Q: What does ωB97M-V//ωB97X-D3(BJ) give for the gas-phase reaction Rh(NH2)3⁻ → Rh(NH2)2⁻ + NH2 (remark: not checked against measurements; a ground state's spin is unsure)?
A: The reaction energy for dissociation at 0 K is 2.16 eV.

Task: estimate the PBEsol ΔSCF on r2SCAN+rVV10 geometries result for a Cl atom (in ClSi; bonded to Si) of reacted SiCl2 (split into ClSi (on Cu) and Cl (on Cu)) on clean Cu(111) (coverage 1.14 per nm²) (remark: not checked against measurements; other products may be lower).
Answer: Cl 2p3/2 core-electron binding energy shift (ΔCEBE) relative to Cl bound to Si in an isolated SiCl2 molecule once the adsorbate-free substrate's work function is added -2.07 eV

Q: What does LAK with a full core hole on r2SCAN geometries give for an O atom (neighbours Ga at 1.86 Å (which has 4 O), Ga at 1.90 Å (4 O), In at 2.18 Å (5 O); 2.46 Å from the defect) at an O vacancy (charge 0; the missing O was bonded to 3 In; nearest metals In at 1.6 Å, In at 2.0 Å, In at 2.2 Å, Ga at 3.0 Å and Zn at 3.2 Å) in amorphous multicomponent oxide with In, Ga and Zn cations in a mole ratio of 4:2:3 (1 eV broadening, energy scale calibrated to ZnO's measured peak) (remark: not checked against measurements; a learned potential made the glass)?
A: The cross section at the 1st of 3 maxima in the O K-edge NEXAFS spectrum is 1.02 Mb, the X-ray absorption cross-section σ at the 2nd of 3 O K-edge peaks is 0.95 Mb and the O K-edge absorption cross section at the 3rd of 3 peaks is 0.38 Mb.

Q: What does r2SCAN with HSE06 band edges give for a magnesium interstitial in α-quartz silicon dioxide (remark: a lower state may be missing; a further charge may be stable)?
A: The most positive stable charge state is 2 e and the q_min (lowest stable charge state) is 0.00 e.

Q: What does HSE06 on r2SCAN geometries give for a Ga atom (bonded to 5 O; 3.23 Å from the defect) at interstitial H (charge -1; as H on metal; nearest metals Ga at 1.5 Å, Ga at 2.9 Å, Ga at 2.9 Å, Ga at 3.0 Å and Ga at 3.0 Å) in Ga2O3 in the amorphous state (remark: such values missed their lab check; a learned potential made the glass; usually not the lowest form at this charge; includes a lasting rearrangement of the glass)?
A: The ⁷¹Ga C_Q is 16.2 MHz.

Task: estimate the harmonic transition-state theory on r2SCAN+rVV10//rev-vdW-DF2 result for the reaction of adsorbed NH3 with adsorbed Br to form adsorbed NH2 and HBr on the Si-terminated (210) surface of TiSi (lattice constants b < c < a) (remark: the same calculation in rev-vdW-DF2 missed its lab check on barriers).
Answer: base-10 logarithm of the per-site forward rate constant in s⁻¹ at 200 °C and unit coverages -6.7, base-10 logarithm of the per-site forward rate constant in s⁻¹ at 300 °C and unit coverages -3.5, base-10 logarithm of the per-site forward rate constant in s⁻¹ at 400 °C and unit coverages -1.2 and log10(k_rev/s⁻¹) at 300 °C, per site at unit coverages 9.9

Q: What does r2SCAN + Boltzmann transport with a constant mean free path give for monoclinic RhZn13 in C2/m, No. 12 (r2SCAN structure, axes c < b < a) (remark: not checked against measurements)?
A: The relative resistivity change in a transverse magnetic field (orbital effect, averaged over three axes, B times mean free path of 100 T nm) is 2.8 %, the relative resistivity change in a transverse magnetic field (orbital effect, averaged over three axes, B times mean free path of 1000 T nm) is 52 %, the orbital contribution to the longitudinal magnetoresistance at Bλ = 100 T nm, averaged over x, y and z is 1.3 % and the orbital contribution to the longitudinal magnetoresistance at Bλ = 1000 T nm, averaged over x, y and z is 23 %.

Q: What does r2SCAN give for an N atom (bonded to 5 Ti at 2.06 to 2.17 Å and 1 Ta at 2.81 Å; in the electrode's outer plane) in a stack of amorphous Ta2O5 between TiN(001) electrodes with 5.2 more O per nm² (remark: one small model of the interface)?
A: The ground-state QTAIM charge of N is -1.70 e.

Task: estimate the optB88-vdW//rev-vdW-DF2 result for CCN* on Si-terminated NbSi2(10-12) (remark: the same calculation in rev-vdW-DF2 missed its lab check; the surface itself rearranges).
Answer: formation energy w.r.t. CH4(g) + NH3(g) + H2(g) 2.87 eV

Q: What does ωB97X-D3(BJ) give for gaseous BF2Br (name: bromodifluoroborane)?
A: The ZPE is 0.281 eV.

Task: estimate the HSE06 + Boltzmann transport with a constant mean free path result for W2N in I41/amd (r2SCAN structure) (remark: not checked against measurements; the lattice has imaginary phonons at 295 K in one or more functionals).
Answer: relative resistivity change in a transverse magnetic field (orbital effect, averaged over three axes, B times mean free path of 100 T nm) 0.97 %, relative resistivity change in a transverse magnetic field (orbital effect, averaged over three axes, B times mean free path of 1000 T nm) 36 %, orbital contribution to the longitudinal magnetoresistance at Bλ = 100 T nm, averaged over x, y and z 0.46 % and orbital contribution to the longitudinal magnetoresistance at Bλ = 1000 T nm, averaged over x, y and z 15 %

Task: estimate the transition-state theory on rev-vdW-DF2//r2SCAN+rVV10 result for the reaction Ru(tmm)(CO)3 → C7H5O3Ru* + H* (by C-H scission; Ru(tmm)(CO)3 = tricarbonyl(trimethylenemethane)ruthenium) at a full inhibitor layer of bis(dimethylamino)dimethylsilane (bound by SiMe2(NMe2)2 → SiC6H17N2* + ½ H2; 2.0 per nm²) on bare Mo(110) (1.54 nm² cell, gas at 10 Pa) (remark: not checked against measurements; an unconfirmed saddle; assumes that the H is carried off; the inhibitors move aside, over an unknown barrier; with estimated vibrations).
Answer: log10 of the net rate per site in s⁻¹ at 150 °C, for this reaction in the absence of competing ones 3.5, log10 of the net rate per site in s⁻¹ at 250 °C, for this reaction in the absence of competing ones 2.3 and log10 of the net rate per site in s⁻¹ at 350 °C, for this reaction in the absence of competing ones 1.5

Q: What does ωB97M-V//r2SCAN+rVV10 give for HfCl4 on 1 ML H-capped 4H-SiC(0001) (one H atop each top Si) (coverage 1.02 per nm², intact) (remark: not checked against measurements)?
A: The Ead (negative values indicate attraction to the surface) is -0.41 eV.

Task: estimate the DD-PBE0 on HSE06 geometries result for a vacancy–copper defect pair (V_{Zn}–Cu_{Zn}) in zinc(II) oxide (ZnO) (charge +1, spin 2, about C1 symmetry, nucleus: O with 1 Cu at 1.94 Å and 3 Zn at 1.94 to 2.01 Å, 1.94 Å from the atom with the most spin) (remark: the ground state is unsure; sensitive to the k-mesh).
Answer: ¹⁷O Fermi contact term -2.66 MHz, axial component of the ¹⁷O hyperfine tensor, (A∥ − A_iso)/2 1.78 MHz, ¹⁷O CQ 0.97 MHz and spin density integrated over the atom's Voronoi cell 0.077 electrons

Task: estimate the HSE06 on r2SCAN geometries result for a-SiO2 with one OH per six Si and one extra In atom (charge +2, Fermi level at mid-gap, mean over cells' lowest sites) (remark: not checked against measurements; the glass is a bond-switching model).
Answer: solution energy relative to a free In atom 0.29 eV

Q: What does ωB97M-V/SMD//B3LYP-D4 with no outer waters give for [Ge(OH)6]2- + H2O2 = [Ge(HO2)(OH)5]2- + H2O (aqueous) (ligand, in any protonation state: peroxide) (remark: not checked against measurements, and ωB97M-V/SMD's mean absolute error on binding constants is 8.1 log units)?
A: The log Keq at 25 °C is 3.7 and the ΔG°_rxn(25 °C) is -21.1 kJ mol⁻¹.

Q: What does HSE06 ΔSCF give for a Si atom (bonded to 1 H at 1.69 Å and 4 Si at 2.34 to 2.49 Å; bonded to the added H; 7.8 Å into the Si from the interface) at interstitial H (charge -1; 8.9 Å into the Si from the interface) in a stack of Si(001)–SiO2 interface model 3 (remark: atoms' shifts narrowly missed their lab check; one small model of the interface; the frozen core made Si's shifts 12% too large in test molecules)?
A: The XPS binding-energy shift of Si 2p from the same atom's defect-free value is -0.45 eV.

Q: What does RPBE + dilute-defect thermodynamics give for an aluminum vacancy in tetragonal Al3Ru2 in I4/mmm, No. 139 (site of multiplicity 2 and symmetry 4/mmm) (remark: the same calculation in r2SCAN missed its lab check on diffusion in compounds; uses lower magnetic states in which it wasn't relaxed)?
A: The Arrhenius formation energy at 300 °C at exact stoichiometry is 3.28 eV, the apparent defect formation energy at 300 °C, 0.2 at.% excess Al is 3.99 eV and the apparent defect formation energy at 300 °C, 0.2 at.% excess Ru is 2.56 eV.

Q: What does rev-vdW-DF2//r2SCAN+rVV10 give for the reaction Cl* + H* → HCl(g) (recombinative desorption) at neighbouring atoms of two dimers in one row (Si-Cl and Si-H) on otherwise H-covered Si(001)-2×1 under −1.5% in-plane strain (2.29 nm² cell) (remark: not checked against measurements)?
A: The reaction energy with products at infinite separation is 3.12 eV.

Task: estimate the LAK on r2SCAN geometries result for Ge (Fd-3m) with C on 3.12% of the Ge sites (1.4×10²¹ cm⁻³) (periodic array of neutral dopants, at the undoped r2SCAN lattice, no spin-orbit coupling, conduction band edge taken at L) (remark: not checked against measurements).
Answer: valence-band shift ΔEv relative to the undoped crystal, aligned at the host cores -0.038 eV, remaining spectral weight at the top of the valence band 93 %, carbon character of the valence band edge 2.4 %, shift of the conduction band minimum on doping, referenced to the host atomic cores -0.170 eV, Bloch character retained by the conduction band edge 89 % and C share of the CB edge 2.5 %

Task: estimate the r2SCAN+rVV10 result for the reaction H2Se(g) → SeH* + H* (dissociative adsorption) at two bonded surface atoms (bare Ge and bare Ge) on otherwise H-covered Ge(110) (1.36 nm² cell).
Answer: r(Se-Ge), bond formed, in the product geometry 2.39 Å and r(H-Ge), bond formed, in the product geometry 1.54 Å

Task: estimate the ωB97M-V/SMD//B3LYP-D4 result for the aqueous cleavage of the Al-O bond of [Al(OH)3-OSi(OH)3]⁻ (a cluster model of a silicate of Al) by acid hydrolysis with H3O⁺ (3 further explicit waters, etchant at 1 mol/L, hydrolysis) (remark: this method missed its lab check; the metal has fewer neighbors than in many solids, so may react far more easily than its film; the metal may hold too few waters; ωB97M-V's barriers on metals are below measured ones; forms with a further bridge, which can be much lower, were left out).
Answer: Gibbs energy of activation at 25 °C taken as the largest increase from the reactants or any preceding minimum 43.1 kJ mol⁻¹ and log10(k_Eyring/s⁻¹) per bond at 25 °C with 1 mol/L etchant 5.2

Q: What does r2SCAN on r2SCAN+rVV10 geometries give for a surface Ni atom (bonded to H and 4 Si, and to Si of the adsorbate; 0.1 Å below the adsorbate-free surface's top heavy atom) beside reacted SiH2 (split into SiH (on Ni and Si) and H (on Ni)) on clean NiSi(010) (Pnma setting, b the shortest axis) (coverage 0.89 per nm²) (remark: the thin slab distorts; the surface is metastable, as it has a lower form; other products may be lower)?
A: The ground-state QTAIM charge of Ni is -0.23 e and the final-state Bader charge of Ni, including the core-hole charge is 0.10 e.

Task: estimate the LC-ωPBE-D3(BJ)/SMD//B3LYP-D4 result for the cleavage by aqueous HF of the Si–N bond of SiF2-NH in cyclic SiF2NH(SiH2NH)2, a cluster model for silicon nitride (3 further explicit waters, etchant at 1 mol/L, an alternative to the lowest path found, associative path) (remark: this method missed its lab check; ωB97M-V's Si-N barriers are far below those from measured etch rates).
Answer: Gibbs energy of activation at 25 °C taken as the largest increase from the reactants or any preceding minimum 58.9 kJ mol⁻¹